First-principles data

[r2SCAN] amorphous InGaZnO₄ (a-InGaZnO₄), In atom (neighbours O at 2.08, 2.09, 2.18, 2.21 and 2.23 Å; nearest metal Ga at 3.08 Å; 4.6 Å from the defect) at an O vacancy (charge +1; the missing O was bonded to 1 In, 1 Ga and 1 Zn; nearest metals Ga at 1.7 Å, Zn at 2.1 Å, In at 2.4 Å, Zn at 3.0 Å and Ga at 3.5 Å) (remark: a learned potential made the glass; this form is never the stable one in HSE06): local s spin magnetization inside the PAW sphere = 0.002 electrons, atomic p spin population (PAW sphere) = 0.001 electrons, d-orbital spin population in the atom's PAW sphere = 0.001 electrons